Computed values

[PBE+D3(BJ)] TiSnS4 (space group P3m1), V substituting for Ti, 1 in 4: length of lattice vector a = 3.518 Å, cell length c = 11.45 Å, average distance from the dopant site to its 6 nearest neighbors = 2.414 Å, relative change in mean atomic volume = -0.953 %
[MACE-MPA-0+D3(BJ) (machine-learned potential)] (110) cubic GaAs surface, t_film = 8.0 Å: specific surface energy = 0.82 J m⁻²; vs measured: surface energy 0.73 J/m² (single crystal, (110) face, indentation bend fracture)
[DFT-LDA] ε-MoO3, two-dimensional (2D) nanosheet, 2-layer: EA = 7.20 eV; vs measured: MoO3 (Pnma): electron affinity 6.4 eV
[DFT-LDA] TiCoSi (space group P31m, no. 157), neutral missing Si atom (next to 3 Co and 6 Ti), 27-atom cell, μi = μi(pure element) (remark: doubtful: it includes the strain energy of another functional's geometry): energy of formation = 3.94 eV
[DFT (PBE)] (100) SnGeO4 surface (space group P-42_1m, no. 113), t_film = 4.6 Å: ionization potential = 8.38 eV
[DFT (PBE)] (10-10) wurtzite CdTe surface (space group P6_3mc, no. 186), t_film = 4.0 Å: mean nearest-neighbor separation = 2.803 Å, distance between the top and bottom atomic planes of the slab = 2.100 Å, minimum interatomic distance = 2.803 Å
[r2SCAN meta-GGA] (110) LiRuIn2 surface (space group Fm-3m, no. 225), t_film = 6.8 Å (remark: doubtful: it includes the strain energy of another functional's geometry): specific surface energy = 1.04 J m⁻²
[DFT (PBEsol)] AuLaO2 (space group P6_3/mmc, no. 194), Hg substituting for La, 1 out of 8 (remark: doubtful): M_tot per cell = 0.999 μB
[MACE-MPA-0 (machine-learned potential)] InAlP2 (space group P3m1, no. 156): mean atomic volume = 23.5 Å^3/atom
[vdW-DF-cx] (010) CoPtNi surface (space group Imm2, no. 44), t_film = 7.3 Å (remark: doubtful: it includes the strain energy of another functional's geometry): specific surface energy = 2.88 J m⁻²
[PET-OMat-S (machine-learned potential)] Pb2Si4C5Ge (space group Cm, no. 8): formation energy per atom = 0.52 eV per atom
[r2SCAN+rVV10] (111) CuAl3 surface (space group Pm-3m, no. 221), t_film = 9.0 Å: calculated band-gap energy = 0.00 eV
[optB88-vdW] PdNiSi2, (010) film, about 12 Å thick (on the ordered crystal's own axes), with Ru for the outermost Pd: density of electronic states g(E) within roughly 0.2 eV on either side of the Fermi level = 0.393 states/eV per atom
[MACE-MPA-0 (machine-learned potential)] (100) Zn2SeTe surface (space group Pmn2_1, no. 31), t_film = 4.1 Å: specific surface energy = 0.17 J m⁻²
[PBE+D3(BJ)] 4H-SnS2, two-dimensional (2D) nanosheet, 2-layer: mean nearest-neighbor separation = 2.583 Å, vertical height h between the lowest and highest atoms = 8.828 Å, average interlayer spacing = 5.863 Å
[DFT-LDA] Co3Pt2Ni3 (space group P-4m2, no. 115), biaxially strained by +0.8% in the (001) plane: spin polarization near the Fermi level = -42.85 %, largest local spin magnetic moment μ_spin = 1.630 μB